Computed values

According to HSE06, YPo in P63/mmc has a formation energy from the elements of -1.15 eV atom⁻¹.
According to PBEsol, ordered Rb0.5K0.5GeH3 in Pm has a calculated band gap of 2.28 eV.
According to PET-MAD-S 1.6 (machine-learned potential), Ga3PAsSb in P3m1 (+2% [0001] uniaxial strain, lateral dimensions fixed) has a strain energy of 3.681 meV/atom and a uniaxial tensile stress (negative in compression) of 2.474 GPa.
At the HSE06 level, In3Ga4BN8 in P3m1 shows a calculated band gap of 1.40 eV.
At the HLE17 level, Co4Al3 in I4/mmm shows a mean density of states in a window of roughly ±0.2 eV centred on EF of 0.618 states/eV per atom, a spin polarization P close to the Fermi level of -45.74 % and a highest spin magnetic moment among all atomic sites of 1.367 μ_B.
At the rev-vdW-DF2 level, SnReTe4 in P2/m shows an atomic volume of 28.1 Å³/atom.
According to EAM (force field), Ag7Cu in P4/mmm (+2% (110) biaxial strain) has a strain energy of 3.070 meV/atom and a direction-averaged in-plane stress σip (positive for tension) of 1.407 GPa.
At the PET-OMat-S (machine-learned potential) level, FeIr2Ga3 in P4/mmm (at the lattice parameters of FeCo2Ga3) shows a bulk modulus of 359 GPa.
At the r2SCAN+SOC level, SrMnO3 in R-3c (AFM stacking of FM (0001) layers) (remark: doubtful: it includes the strain energy of another functional's geometry) shows an energy relative to the FM-initialized state of -87.38 meV per Mn atom.
According to HSE06+D3(BJ), Sb3Te4 in R-3m (remark: doubtful: it includes the strain energy of another functional's geometry) has a formation energy from the elements of -0.03 eV atom⁻¹.
According to HSE12, Ta6CrMo5 in Immm has a mean density of states in a window of roughly ±0.4 eV centred on EF of 0.655 states/eV per atom.
According to PBEsol, V2InC in P63/mmc has a mean density of states in a window of roughly ±0.2 eV centred on EF of 0.621 states/eV per atom.